Simulation summary

## gas-phase reaction ZnMe2(CO) → ZnMe2 + CO
ωB97M(2)//PBE0-D3(BJ) results
remark: not checked against measurements; a ligand is only loosely held
bond dissociation enthalpy at 298 K: 2.8 kJ/mol

## gas-phase reaction GaMe2(NHMe) → GaMe2 + NHMe
r2SCAN-D4//PBE0-D3(BJ) results
remark: not checked against measurements
bond dissociation enthalpy at 298 K: 336.9 kJ/mol

## gas-phase reaction FeCpH(CO)2 → FeH(CO)2 + Cp
ωB97M-V//PBE0-D3(BJ) results
remark: not checked against measurements; unsure, as CCSD(T) disagrees; a ground state's spin is unsure
bond dissociation enthalpy at 298 K: 392.8 kJ/mol
Gibbs energy of reaction at 298 K and 1 bar: 318 kJ/mol
Gibbs energy of reaction at 500 K and 1 bar: 266 kJ/mol
Gibbs energy of reaction at 700 K and 1 bar: 214 kJ/mol

## the gas-phase reaction ZnCpCl → ZnCp + Cl
CCSD(T)//PBE0-D3(BJ) results
bond dissociation enthalpy at 298 K: 428.3 kJ/mol